Calculated properties

Within r2SCAN, SrMg2Ge [P4/nmm] is found to have a volume per atom of 28.7 Å³/atom.

La₅Ti₃O₁₂ [P2₁/c, no. 14] was studied in r2SCAN+U, where its D_calc equals 6.17 g/cm^3 and its energy relative to the most stable decomposition products equals 97 meV atom⁻¹.

Rh4CdZn4 [I4mm] was studied in r2SCAN, where its volume per atom equals 14.1 Å³/atom.

Within r2SCAN+rVV10, tellurium [Pm3̄m, no. 221] is found to have an enthalpy of formation of 0.06 eV per atom. Experiment gives Te (amorphous) a formation enthalpy of 2.7 kcal/mol, or 0.117 eV/atom (298 K, relative to crystalline Te).